| formula | symmetry | system | functional | remark | result |
|---|---|---|---|---|---|
| O_i in a-In-Ga-Zn-O (In:Ga:Zn = 1:4:1) | - | at a site where it rests at charge 0 as a peroxide ion, with O bonded to Ga at 1.89 Å, In at 2.11 Å, and O bonded to Ga at 1.94 Å, Zn at 2.10 Å, Fermi level at the conduction band minimum, against ½O2 | DD-PBE0 | a learned potential made the glass; not checked against measurements, and a related check on crystals missed; a single hole may be bound too weakly; one site in one model | formation energy (charge -1) -0.61 eV |
| bare copper(111) | - | reaction [C5H4N]* + Hf(NMe2)4 → NMe2* + [C5H4N]Hf(NMe2)3* (Hf(NMe2)4 = tetrakis(dimethylamido)hafnium) at a full inhibitor layer of pyridine (bound by pyridine → C5H4N* + ½ H2; 4.7 per nm²), 1.48 nm² cell | rev-vdW-DF2//r²SCAN+rVV10 | not checked against measurements; a surface atom is drawn up, over an unknown barrier; from a constrained structure, not a true saddle | transition-state energy (relative to the separated reactants) 2.20 eV; activation barrier (from the adsorbed state) 2.75 eV |
| the reaction N2H4* + F* → NH2NH* + HF* on Mo/N-terminated β-Mo2N(001) | - | - | rev-vdW-DF2 | - | N-H distance in the transition state (breaking bond) 2.34 Å; H-F distance in the transition state (forming bond) 0.96 Å; magnitude of the transition state's imaginary frequency (rigid slab) 254 cm-1; net Bader charge on the adsorbate in the transition state -0.53 e; zero-point correction to the forward barrier -0.09 eV |
| Cl⁻ + GaBr2 dissociation channel of isolated GaClBr2⁻ | - | - | ωB97M-V//ωB97X-D3(BJ) | not checked against measurements | dissociation energy at 0 K 2.45 eV |
| elementary step NH3* + * → NH2* + H* on RuAl(100) with Al termination | - | - | r²SCAN+rVV10//rev-vdW-DF2 | the same calculation in rev-vdW-DF2 missed its lab check | activation barrier from the adsorbed reactant 1.09 eV; energy of the transition state relative to the gas-phase reactant 0.09 eV |
| polar orthorhombic (Pca21) Hf0.5Zr0.5O2 with Al on 12.5% of the cation sites and compensating vacancies on 3.12% of the O sites | - | (111) film at 0% biaxial strain, one quasi-random Hf14Zr14Al4O62 cell, single domain, axis 1 the long one and 3 along the polarization as counted from fluorite | r²SCAN+rVV10 | not checked against measurements; the polar phase is strongly distorted; a more distorted form of the stress-free polar phase is lower; linear only in small strains | piezoelectric constant e33 -3.33 C/m²; piezoelectric constant e31 -1.11 C/m²; piezoelectric constant e32 -1.67 C/m²; piezoelectric constant e15 0.00 C/m²; piezoelectric constant e24 0.76 C/m² |
| the gas-phase dissociative ionization e⁻ + ZnCl2(thf) → ZnCl2 + THF⁺ + 2 e⁻ | - | thf: tetrahydrofuran | B2GP-PLYP-D3(BJ)//ωB97X-D3(BJ) | not checked against measurements | thermochemical threshold energy at 0 K 10.17 eV |
| α-cristobalite SiO2(101) slab with single (Q3) silanols at a coverage of 4.9 nm⁻² | - | C atom (bonded to 3 H and Ga; one of 3 alike) of intact adsorbed GaMe3, coverage 0.61 per nm² | HSE06 ΔSCF on r²SCAN+rVV10 geometries | its lab check passed, but had no case like this | core-level C 1s binding energy (from the vacuum level of the adsorbate-free surface, calibrated to one measured line) 288.82 eV |
| amorphous form of InGaZnO4 | - | O atom (bonded to 2 In and 1 Ga at 1.85 to 2.19 Å) (the lower in coupling of 2 such), defect-free, quenched sample 1 | r²SCAN with semicore states | such values missed their lab check; a learned potential made the glass | quadrupole coupling C_Q of ¹⁷O 4.12 MHz |
| ThCr2Si2-type BaRu2As2 | I4/mmm, no. 139 | r2SCAN structure | r²SCAN + Boltzmann transport with a constant mean free path | this method missed its lab check | ordinary weak-field Hall coefficient at 295 K (negative if electron-like) (field along a) 6.30 ×10⁻¹⁰ m³/C; ordinary weak-field Hall coefficient at 295 K (negative if electron-like) (field along c) -4.24 ×10⁻¹⁰ m³/C; ordinary weak-field Hall coefficient at 295 K (negative if electron-like) (averaged over directions) 2.79 ×10⁻¹⁰ m³/C |
| gas-phase reaction Sr(iPr-amd)2 + H2O → Sr(OH)(iPr-amd) + HiPr-amd | - | iPr-amd: N,N'-diisopropylacetamidinato | r²SCAN-D4//PBE0-D3(BJ) | not checked against measurements; the saddle lies below the separated products; the reactants first form a complex; the barrier from the reactants' complex may be much higher | activation enthalpy at 298 K (one step, from separated reactants) -85.8 kJ/mol |
| orthorhombic (oIII, Pca2_1) ZrO2 with 3.12% of its oxygen sites left vacant without charge compensation | - | stress-free, Zr32O62 cell, uniform polarization reversal through the tetragonal structure | HSE06 on r²SCAN+rVV10 geometries | not checked against measurements | switching barrier 41.5 meV per formula unit |
| F–Tc pair (neutral atoms, isolated) | - | lowest electronic state found, relative to the separate atoms | scalar-relativistic MP2 | not checked against measurements | interaction energy (1.3 Å apart) 6.841 eV; interaction energy (1.4 Å apart) 2.107 eV; interaction energy (1.5 Å apart) -1.018 eV |
| the gas-phase dissociative electron attachment e⁻ + POCl3 → PCl3 + O⁻ | - | - | CCSD(T)//ωB97X-D3(BJ) | not checked against measurements | thermochemical threshold energy at 0 K 3.86 eV |
| sapphire (Al2O3) | - | C substituting for Al next to C substituting for Al, charge +2, atom: C with 3 O at 1.27 to 1.32 Å, part of the defect | HSE06 ΔSCF on r²SCAN geometries | such values missed their lab check | core-level C 1s binding-energy shift (relative to C on Al's site at charge +1) 0.03 eV |
| amorphous Si3N4 with 4.3 NH2 and 4.3 NH per nm² | - | reaction C11H19O2* + H2 → Hthd + H* at a full inhibitor layer of 2,2,6,6-tetramethyl-3,5-heptanedione (enol) (bound by Hthd + NH2* → C11H19O2* + NH3; 1.7 per nm²), 1.16 nm² cell | ωB97M-V//r²SCAN+rVV10 | r2SCAN+rVV10 missed its lab check on layers' densities and losses; its edge-sharing tetrahedra may be unusually reactive; one patch of a glass that a learned potential made; the slab has a lower form | reaction energy (from the separated reactants to the adsorbed products) 0.46 eV; reaction energy (from the separated reactants to the separated products) 1.37 eV; desorption energy of the gaseous product 0.91 eV |